We ran DFT-LDA on a free-standing 2D crystal of WMoSTe3 (#12) (layer count 1) and found that its formation energy per atom is -0.34 eV/atom.
When Al4B4N4AsP3 (#187) is calculated with PET-OMAD-S (machine-learned potential) (remark: doubtful: it includes the strain energy of another functional's geometry), the formation energy per atom is -0.38 eV/atom.
We ran PBE+D4 on zinc-blende gallium monophosphide (#216) (remark: doubtful: it includes the strain energy of another functional's geometry) and found that its formation energy per atom is -0.43 eV/atom. In experiments on it, the formation enthalpy is -102 kJ/mol (cubic).
When CdZnSe2 (#8) is calculated with PET-OMAD-S+D3(BJ) (machine-learned potential), the formation energy per atom is -0.52 eV/atom.
When WP2 (Cmc21) is calculated with GGA-PBE (remark: doubtful: it includes the strain energy of another functional's geometry), the formation energy per atom is -0.39 eV/atom.
We ran MACE-MPA-0 (machine-learned potential) on a free-standing 2D crystal of Na2ReI4Br2 and found that its formation energy per atom is -0.81 eV/atom.
When RuGe (#221) is calculated with GGA-PBE, the formation energy per atom is -0.23 eV/atom.
We ran GGA-PBE on Mg3Cd3Se5S (P31m) and found that its formation energy per atom is -0.95 eV/atom.
We ran GGA-PBEsol on BaCdPF (#129) and found that its formation energy per atom is -1.84 eV/atom.
When Sn2CGe (#160) is calculated with GGA-PBE (remark: doubtful: it includes the strain energy of another functional's geometry), the formation energy per atom is 0.66 eV/atom.
We ran r²SCAN on MnP-type PdGe (Pnma) (remark: doubtful: it includes the strain energy of another functional's geometry) and found that its formation energy per atom is -0.42 eV/atom.
We ran optB88-vdW on a free-standing 2D crystal of ZrTiSe2Te2 (#6) (layer count 1) (remark: doubtful: it includes the strain energy of another functional's geometry) and found that its formation energy per atom is -0.94 eV/atom.
We ran DFT-LDA on Ge2BiSbTe5 (#8) (remark: doubtful: it includes the strain energy of another functional's geometry) and found that its formation energy per atom is -0.07 eV/atom.
We ran GGA-PBE on Ta2NbSi6 (#21) (remark: doubtful: it includes the strain energy of another functional's geometry) and found that its formation energy per atom is -0.48 eV/atom.
We ran MACE-MPA-0 (machine-learned potential) on AlIn3N2As2 (#156) and found that its formation energy per atom is -0.02 eV/atom.
When Sr2HfRuO6 (#87) is calculated with GGA-PBEsol (remark: doubtful: it includes the strain energy of another functional's geometry), the formation energy per atom is -2.80 eV/atom.
We ran DFT-LDA on InAlGa2As3Sb (Cm) and found that its formation energy per atom is -0.24 eV/atom.
We ran DFT-LDA on Al5GaN4As2 (#157) and found that its formation energy per atom is -0.83 eV/atom.
We ran DFT-LDA on CrFeTe2 (#164) (remark: doubtful: it includes the strain energy of another functional's geometry) and found that its formation energy per atom is 0.16 eV/atom.
We ran DFT-LDA on a free-standing 2D crystal of CdSn3O4 (#38) (layer count 1) and found that its formation energy per atom is -1.23 eV/atom.
When Pt3Ni5Si8 (#6) is calculated with GGA-PBE, the formation energy per atom is -0.56 eV/atom.
We ran GGA-PBE on Cs4SnTe2S2 (#35) (remark: doubtful: it includes the strain energy of another functional's geometry) and found that its formation energy per atom is -0.85 eV/atom.
We ran PET-OMat-S (machine-learned potential) on IrNiSi2 (#26) and found that its formation energy per atom is -0.58 eV/atom.
We ran GGA-PBE on B2 FeCo (Pm-3m) and found that its formation energy per atom is -0.08 eV/atom.
When Sn2W2S4Te3Se (#156) is calculated with rVV10, the formation energy per atom is -0.19 eV/atom.
When a sheet of In2TeSe (Cm) (1 layer) is calculated with r²SCAN+rVV10 (remark: doubtful: it includes the strain energy of another functional's geometry), the formation energy per atom is -0.48 eV/atom.
When lutetium orthoniobate (#13) is calculated with GGA-PBE (remark: doubtful: it includes the strain energy of another functional's geometry), the formation energy per atom is -3.12 eV/atom.
We ran r²SCAN on BaSrCuO3 (Pmmn) (remark: doubtful: it includes the strain energy of another functional's geometry) and found that its formation energy per atom is -2.22 eV/atom.
When BaSr2Sn3O9 (#164) is calculated with GGA-PBE, the formation energy per atom is -2.18 eV/atom.
We ran GGA-PBEsol on a free-standing 2D crystal of NbWS4 and found that its formation energy per atom is -1.07 eV/atom.
When Sb2Ga2YN5 (#119) is calculated with PET-OMAD-S (machine-learned potential), the formation energy per atom is -0.09 eV/atom.
We ran GGA-PBEsol on a free-standing 2D crystal of WSSe (#160) (layer count 1) (remark: doubtful: it includes the strain energy of another functional's geometry) and found that its formation energy per atom is -0.71 eV/atom.